Simulation summary

| Formula | Case | Functional | Remark | Initial-state contribution to the O 1s binding energy shift from the average over O atoms in the defect-free film [eV] | O 1s binding energy shift in the initial-state approximation, relative to the same atom without the defect [eV] |
|---|---|---|---|---|---|
| amorphous In-Ga-Zn-O (In:Ga:Zn = 1:3:2) | O atom (bonded to 3 Ga; 2.77 Å from the defect) at interstitial H (charge -1; as H on metal; nearest metals Ga at 1.8 Å, In at 1.9 Å, Ga at 3.1 Å, Ga at 3.3 Å and Ga at 3.3 Å) | r2SCAN | not checked against measurements; a learned potential made the glass; usually not the lowest form at this charge; includes a lasting rearrangement of the glass; without the cell's charged background, about 0.2 eV higher per unit of positive charge; with the core hole its sign may differ | 0.94 | -0.06 |